First-principles data

* ZrO2:Er (Pca2₁, 6.25% cation-site substitution, 1.56% of O sites vacant for charge balance), (111) film at 0% biaxial strain, one quasi-random Zr30Er2O63 cell, uniform polarization reversal with oxygen crossing the cation planes, through Pbcm: LDA (remark: not checked against measurements) polarisation switching barrier 137.9 meV per formula unit, ΔE(reversed − initial), same dopant site occupancy 2.0 meV per formula unit, P_sp (half the switching charge along c) 66.6 μC cm⁻²
* Sr/W co-substituted Pca2₁ Hf0.5Zr0.5O2 (Sr on 3.12% of cation sites, W on 3.12% of cation sites), stress-free, one quasi-random Hf15Zr15SrWO64 cell, uniform polarization reversal with oxygen crossing the cation planes, through Pbcm: PBEsol (remark: not checked against measurements) polarisation switching barrier 144.0 meV per formula unit, ΔE(reversed − initial), same dopant site occupancy 1.9 meV per formula unit, P_sp (half the switching charge along c) 67.6 μC cm⁻²
* polar orthorhombic (Pca21) ZrO2, (011) film at -1% biaxial strain, uniform polarization reversal with oxygen crossing the cation planes, through Pbcm: LDA (remark: not checked against measurements) polarisation switching barrier 132.8 meV per formula unit, P_sp (half the switching charge along c) 65.5 μC cm⁻²
* HfO2:In (Pca2₁, 6.25% cation-site substitution, 1.56% of O sites vacant for charge balance), (111) film at 0% biaxial strain, one quasi-random Hf30In2O63 cell, uniform polarization reversal with the polar and spacer layers swapping roles: r2SCAN+rVV10 (remark: not checked against measurements; another path to the same state is lower) polarisation switching barrier 90.6 meV per formula unit
* wurtzite-type AlN with magnesium substituted on 16.7% and silicon on 16.7% of the cation sites, (0001) film at +3% biaxial strain, one quasi-random Al32Mg8Si8N48 cell, uniform polarization reversal through the layered hexagonal structure: PBEsol (remark: not checked against measurements) polarisation switching barrier 202.9 meV per formula unit, ΔE(reversed − initial), same dopant site occupancy 0.9 meV per formula unit, P_sp (half the switching charge along c) 118.7 μC cm⁻²
* polar orthorhombic (Pca21) HfO2 with Gd on 6.25% of the cation sites and compensating vacancies on 1.56% of the O sites, (111) film at -2% biaxial strain, one quasi-random Hf30Gd2O63 cell, uniform polarization reversal through the tetragonal structure: r²SCAN (remark: not checked against measurements) polarisation switching barrier 57.8 meV per formula unit, ΔE(reversed − initial), same dopant site occupancy 27.9 meV per formula unit, P_sp (half the switching charge along c) 50.3 μC cm⁻²
* wurtzite-type GaN with calcium substituted on 16.7% and silicon on 16.7% of the cation sites, (0001) film at +2% biaxial strain, one quasi-random Ga32Ca8Si8N48 cell, lowest unconstrained path found for polarization reversal in 48 formula units: PBEsol (remark: not checked against measurements) polarisation switching barrier 72.7 meV per formula unit
* polar orthorhombic (Pca21) HfO2 with Sr on 3.12% of the cation sites and W on 3.12% of the cation sites, stress-free, one quasi-random Hf30SrWO64 cell, uniform polarization reversal with the polar and spacer layers swapping roles: PBEsol (remark: not checked against measurements; another path to the same state is lower) polarisation switching barrier 67.7 meV per formula unit
* polar orthorhombic (Pca21) ZrO2 with uncompensated vacancies on 1.56% of the O sites, (111) film at +2% biaxial strain, Zr32O63 cell, uniform polarization reversal through the tetragonal structure: r²SCAN (remark: not checked against measurements) polarisation switching barrier 28.6 meV per formula unit, ΔE(reversed − initial), same dopant site occupancy 2.4 meV per formula unit, P_sp (half the switching charge along c) 46.0 μC cm⁻²
* Hf0.75Zr0.25O2:Gd (Pca2₁, 12.5% cation-site substitution, 3.12% of O sites vacant for charge balance), stress-free, one quasi-random Hf21Zr7Gd4O62 cell, uniform polarization reversal through the tetragonal structure: r2SCAN+rVV10 (remark: not checked against measurements) polarisation switching barrier 39.9 meV per formula unit, ΔE(reversed − initial), same dopant site occupancy 37.2 meV per formula unit, P_sp (half the switching charge along c) 36.7 μC cm⁻²
* HfO2 in the polar orthorhombic phase (space group Pca2_1, No. 29) with uncompensated V_O on 3.12% of O sites, (001) film at +2% biaxial strain, Hf32O62 cell, lowest unconstrained path found for polarization reversal in 32 formula units: HSE06 on r2SCAN+rVV10 geometries (remark: not checked against measurements; the path passes a structure below both polar states; the saddle is unconfirmed; its saddle is one of uniform reversal; a path that begins at a vacancy wasn't tried) polarisation switching barrier 24.7 meV per formula unit
* polar orthorhombic (Pca21) Hf0.5Zr0.5O2 with La on 6.25% of the cation sites, Ce on 3.12% of the cation sites and compensating vacancies on 1.56% of the O sites, stress-free, one quasi-random Zr15Hf14La2CeO63 cell, lowest unconstrained path found for polarization reversal in 32 formula units: PBEsol (remark: not checked against measurements) polarisation switching barrier 32.6 meV per formula unit